We ran r2SCAN on Cr4PtGa17 (F-43m) and found that its average Bader volume of Cr is 12.0 Å^3, its average Bader volume of Pt is 24.7 Å^3 and its average Bader volume of Ga is 17.0 Å^3.
We ran r2SCAN on Nd2Co3Al9 (Cmcm) and found that its average Bader volume of Nd is 19.3 Å^3, its average Bader volume of Co is 25.5 Å^3 and its average Bader volume of Al is 12.3 Å^3.
When ZrAuB (Cmcm) is calculated with r2SCAN, the average Bader volume of Zr is 12.6 Å^3, the average Bader volume of Au is 20.1 Å^3 and the average Bader volume of B is 10.6 Å^3.
We ran r2SCAN on Ta3Nb2Ru (Imma) and found that its average Bader volume of Ta is 16.7 Å^3, its average Bader volume of Nb is 16.4 Å^3 and its average Bader volume of Ru is 19.8 Å^3.
When ErBiW2O9 (Pnma) is calculated with r2SCAN, the average Bader volume of Er is 12.6 Å^3, the average Bader volume of Bi is 19.8 Å^3, the average Bader volume of W is 9.5 Å^3 and the average Bader volume of O is 13.9 Å^3.
When AgC4O2Br2 (P21/c) is calculated with r2SCAN+rVV10, the average Bader volume of Ag is 20.3 Å^3, the average Bader volume of C is 8.4 Å^3, the average Bader volume of O is 15.0 Å^3 and the average Bader volume of Br is 31.3 Å^3.
We ran r2SCAN on Sr2PdAg3Zn4 (P-4m2) and found that its average Bader volume of Sr is 19.7 Å^3, its average Bader volume of Pd is 24.1 Å^3, its average Bader volume of Ag is 25.1 Å^3 and its average Bader volume of Zn is 18.3 Å^3.
We ran r2SCAN on K2H2Se (C2/c) and found that its average Bader volume of K is 22.9 Å^3, its average Bader volume of H is 9.4 Å^3 and its average Bader volume of Se is 49.5 Å^3.
We ran r2SCAN on NbNi12Ge3 (P4/mmm) and found that its average Bader volume of Nb is 11.9 Å^3, its average Bader volume of Ni is 10.9 Å^3 and its average Bader volume of Ge is 12.6 Å^3.
We ran r2SCAN on Sc4O5 (I4/m) and found that its average Bader volume of Sc is 9.0 Å^3 and its average Bader volume of O is 13.7 Å^3.
When K2Pt(SH)6 (P-3) is calculated with r2SCAN+rVV10, the average Bader volume of K is 22.6 Å^3, the average Bader volume of Pt is 15.8 Å^3, the average Bader volume of H is 6.6 Å^3 and the average Bader volume of S is 28.9 Å^3.
We ran r2SCAN+rVV10 on Cs2LiScI6 (P-3m1) and found that its average Bader volume of Cs is 41.0 Å^3, its average Bader volume of Li is 4.0 Å^3, its average Bader volume of Sc is 11.2 Å^3 and its average Bader volume of I is 49.9 Å^3.
We ran r2SCAN+rVV10 on C6H8CuN10O2 (P21/c) and found that its average Bader volume of Cu is 9.7 Å^3, its average Bader volume of C is 6.7 Å^3, its average Bader volume of O is 15.3 Å^3, its average Bader volume of N is 12.6 Å^3 and its average Bader volume of H is 4.9 Å^3.
When RbAgPu2Te4 (Cmcm) is calculated with r2SCAN+rVV10, the average Bader volume of Rb is 28.2 Å^3, the average Bader volume of Ag is 22.7 Å^3, the average Bader volume of Pu is 23.5 Å^3 and the average Bader volume of Te is 44.0 Å^3.
When Rh2CuSb (I4/mmm) is calculated with r2SCAN, the average Bader volume of Rh is 15.8 Å^3, the average Bader volume of Cu is 10.9 Å^3 and the average Bader volume of Sb is 15.8 Å^3.
We ran r2SCAN on Sr4Pd4O11 (Pm) and found that its average Bader volume of Sr is 15.7 Å^3, its average Bader volume of Pd is 12.8 Å^3 and its average Bader volume of O is 12.1 Å^3.
When LaPdSn3 (I4mm) is calculated with r2SCAN, the average Bader volume of La is 25.5 Å^3, the average Bader volume of Pd is 23.0 Å^3 and the average Bader volume of Sn is 26.7 Å^3.
When BaMn2O(PO4)2 (C2) is calculated with r2SCAN+U, the average Bader volume of Ba is 24.8 Å^3, the average Bader volume of Mn is 9.5 Å^3, the average Bader volume of P is 2.8 Å^3 and the average Bader volume of O is 15.2 Å^3.
We ran r2SCAN on SrZn2AlGe (Imm2) and found that its average Bader volume of Sr is 18.7 Å^3, its average Bader volume of Zn is 19.7 Å^3, its average Bader volume of Al is 13.4 Å^3 and its average Bader volume of Ge is 28.8 Å^3.
We ran r2SCAN+rVV10 on CeAgTeSe (R-3m) and found that its average Bader volume of Ag is 23.2 Å^3, its average Bader volume of Ce is 21.8 Å^3, its average Bader volume of Te is 36.6 Å^3 and its average Bader volume of Se is 32.9 Å^3.
We ran r2SCAN+rVV10 on C8H4CuN2O4 (Pnma) and found that its average Bader volume of Cu is 10.0 Å^3, its average Bader volume of C is 8.4 Å^3, its average Bader volume of O is 16.3 Å^3, its average Bader volume of N is 11.9 Å^3 and its average Bader volume of H is 5.0 Å^3.
When V2IrN (R3m) is calculated with r2SCAN, the average Bader volume of V is 8.6 Å^3, the average Bader volume of Ir is 18.5 Å^3 and the average Bader volume of N is 9.1 Å^3.
When Ca2Au3Al (Cm) is calculated with r2SCAN, the average Bader volume of Ca is 13.9 Å^3, the average Bader volume of Au is 30.9 Å^3 and the average Bader volume of Al is 11.1 Å^3.
When Mg5Pd3 (P-62m) is calculated with r2SCAN, the average Bader volume of Mg is 6.7 Å^3 and the average Bader volume of Pd is 34.6 Å^3.